Computed values

r2SCAN+rVV10 run on α-cristobalite SiO₂(101) slab with 4.9 single Si–OH groups per square nanometer of surface, reaction O-H* + AlH3(NMe3) → O-AlH2(NMe3)* + H2 (first ligand exchange), simulation cell of area 1.63 nm² (remark: this method missed its lab check on barriers) finished: activation barrier (from the adsorbed state) = 0.42 eV, transition-state energy (relative to the separated reactants) = -0.37 eV, reverse barrier (from the adsorbed products) = 1.74 eV